DFT results

The band of the O-H stretch of weakly hydrogen-bonded OH bonded to Si (the lower in wavenumber of 2 such; 2 modes per cell) at the reacting site after the step Zn-O-H* + HfCl4 → Zn-O-HfCl3* + HCl (earlier: ZnMe2 binds at O-H and loses Me as CH4, then H2O replaces the grafted group's Me with OH, releasing CH4) on (101)-oriented alpha-cristobalite SiO$_2$ with 4.9 Q3 Si-OH surface sites per nm² (1.6 nm² cell) was studied in rev-vdW-DF2 (remark: not checked against measurements; the product may have lower forms), where its surface-normal component of the infrared intensity per cell equals 150 km/mol. Within r2SCAN+rVV10, the band of the scissor of SiH2 bonded to C and Si (one mode per cell) at the reacting site before the step SiH2CH3* → SiH* + CH4(g) (at two bonded surface atoms (Si-SiH2CH3 and Si-H)) on otherwise H-covered Si(110) (1.3 nm² cell) (remark: not checked against measurements) is found to have a surface-normal component of the infrared intensity per cell of 0.1 km/mol.